First-principles data

With GGA-PBE, we obtain for Co1 Fe3 Li4 O8 (R-3m) an electronic density of states near the Fermi level (within about 0.4 eV) of 0.550 states/eV per atom, a spin polarization near the Fermi level of 1.17 % and a maximum spin magnetic moment on a single atom of 3.698 μB.
Calculations on Al4 Ni1 Ru1 (R-3m) (+3% (10-10) biaxial strain) with PET-OMat-S (machine-learned potential) yield a volume per atom of 16.5 A^3/atom.
Calculations on SnWO5 (Pmn21) with PET-OMat-S (machine-learned potential) (remark: doubtful) yield a volume per atom of 14.6 A^3/atom.
Calculations on B2 Fe1 Ni1 (Pmn21) with GGA-PBE yield a longest Ni bond length in the first coordination shell of 2.196 Å.
With PET-OMAD-S (machine-learned potential), we obtain for Al1 Ga1 In1 P3 (P3m1) (-0.75% uniaxial strain parallel to [1-100]) a volume per atom of 21.9 A^3/atom.
Calculations on Hf1 N1 (P63/mmc) with r²SCAN (remark: doubtful) yield a cell parameter along the c axis of 5.589 Å.
With GFN1-xTB (tight binding), we obtain for SiGe3 (P-6m2) (-1% uniaxial strain along [1-100]) (remark: without LO-TO splitting) a highest-frequency Γ mode without LO–TO splitting of 371 cm^-1.
With GGA-PBEsol, we obtain for LaOF (P4/nmm) a frequency of the lowest Γ-point optical mode (negative values denote imaginary frequencies) of 82.90 cm^-1 and an orientationally averaged electronic relative permittivity εr,∞ of 4.240.
Calculations on Hf2 O8 V1 W1 (Cmmm) (+1% (100) biaxial strain) with CHGNet 0.3.0 (machine-learned potential) yield a volume per atom of 12.3 A^3/atom.
Calculations on ScIn4AlN6 (Cm) with PET-MAD-S 1.6 (machine-learned potential) yield a frequency of the lowest Γ-point optical mode (negative values denote imaginary frequencies) of 90.21 cm^-1.
With PET-OMat-S (machine-learned potential), we obtain for F6 Hf1 Ni1 (Fm-3m) a frequency of the lowest Γ-point optical mode (negative values denote imaginary frequencies) of 18.65 cm^-1.
With PET-OMat-S (machine-learned potential), we obtain for Mg1 Re1 S4 (P2/m) a formation energy per atom of -0.48 eV atom⁻¹.
Calculations on ordered Sc0.6Ga0.4N (I4/mmm) (+1% (100) biaxial strain) with PET-MAD-S 1.6 (machine-learned potential) yield a volume per atom of 10.7 A^3/atom.
Calculations on CrSi2-type TaGe2 with GGA-PBE (remark: without LO-TO splitting) yield a highest-frequency Γ mode without LO–TO splitting of 239 cm^-1.
With rVV10, we obtain for S1 Se1 W1 (R3m) a formation energy per atom of -0.67 eV atom⁻¹.
With GGA-PBEsol, we obtain for NbW (P3m1) an electronic density of states near the Fermi level (within about 0.2 eV) of 0.835 states/eV per atom.